DFT results

Crystal & Case & Method & Remark & Smallest-magnitude principal value of the ²⁹Si hyperfine tensor [MHz] & Intermediate-magnitude principal value of the ²⁹Si hyperfine tensor [MHz] & ²⁹Si HF tensor principal value A$_{ii}$ (largest in magnitude) [MHz] \\
\hline
4H-carborundum & chlorine–titanium defect pair (Cl$_{C}$–Ti$_{Si}$), 4H polytype, charge -1, spin 1, on the quasi-cubic site of C and the quasi-cubic site of Si, about Cs symmetry, nucleus: Si with 4 C at 1.81 to 1.91 Å, 3.17 Å from the atom with the most spin, mean of 4 alike & HSE06 & the isotropic part lacks core polarization & -7.75 & -8.54 & -9.86 \\
elemental silicon & zinc–nickel defect pair (Zn$_{Si}$–Ni$_{i}$), charge 0, spin 1, about C3v symmetry, nucleus: Si with 4 Si at 2.36 Å, 5.99 Å from the atom with the most spin, mean of 6 alike & HSE06 & the ground state is unsure; the isotropic part lacks core polarization & -5.30 & -5.50 & -9.37 \\